Simulation summary

Calculations on Ge2Si11C (Imm2) ((100) in-plane biaxial strain of +2.4%, no out-of-plane cell relaxation) with GFN1-xTB (tight binding) yield a theoretical smallest valence-to-conduction band gap at the same k-point of 0.215 eV. Calculations on ZnTl2CdF6 (P4/mmm) (external pressure of 3 GPa) with DFT (LDA) yield an atomic volume of 14 A^3/atom.